Calculated properties

compound; space group; system; theory; remark; ²⁹Si a_iso [MHz]; silicon-29 dipolar hyperfine coupling constant (A∥ − A_iso)/2 [MHz]
elemental silicon; -; silicon-germanium pair (Si_i–Ge_Si), charge -1, spin 1/2, about Cs symmetry, nucleus: Si with 3 Si at 2.29 to 2.47 Å and 1 Ge at 2.50 Å, part of the defect, 2.5 Å from the atom with the most spin; PBEsol on HSE06 geometries; "probably depends on the cell's size; sensitive to the k-mesh; the isotropic part lacks core polarization"; -9.72; -10.6
beta-trisilicon tetranitride; P63/m; hydrogen-vacancy pair (H_i–V_N), charge -1, spin 1/2, on the N site with 3 Si at a mean 1.74 Å, about C1 symmetry, nucleus: Si with 1 H at 1.71 Å and 3 N at 1.77 to 1.81 Å, 2.93 Å from the atom with the most spin; PBEsol on HSE06 geometries; "this charge is never the stable one; the isotropic part lacks core polarization"; -415; -19.7
4H-SiC; P63mc; Cl on C's site, 4H polytype, charge +2, spin 1/2, on the hexagonal site of C, about Cs symmetry, nucleus: Si with 3 C at 1.83 Å, 1 Cl at 2.50 Å and 3 Si at 2.62 to 2.63 Å, with the most spin; r2SCAN on HSE06 geometries; the isotropic part lacks core polarization; -140; -44.7
disilicon dinitride oxide; Cmc21; hydrogen-fluorine pair (H_i–F_O), charge -1, spin 1/2, about Cs symmetry, nucleus: Si with 1 H at 1.76 Å, 3 N at 1.79 to 1.81 Å, 1 F at 1.90 Å and 1 Si at 2.47 Å, with the most spin, mean of 2 alike; r2SCAN on HSE06 geometries; "this charge is never the stable one; the isotropic part lacks core polarization"; -283; -24.3
quartz (silicon(IV) oxide); P3221; hydrogen-vacancy pair (H_i–V_Si), charge -2, spin 1/2, about C1 symmetry, nucleus: Si with 4 O at 1.58 to 1.64 Å, 3.71 Å from the atom with the most spin; DD-PBE0 on HSE06 geometries; the isotropic part lacks core polarization; -11.7; -1.38